First-principles data

At the HSE06 hybrid DFT level, AlSiP3 (space group Pnma) shows a calculated direct band gap of 1.90 eV.

According to r2SCAN+rVV10, FeCrF6 (space group R-3) has a highest magnetic moment on any atom of 4.01 μ_B, a saturation magnetic polarisation J_s of 0.25 T and a FM stabilisation energy against the most favourable competing order of -68 meV per magnetic atom.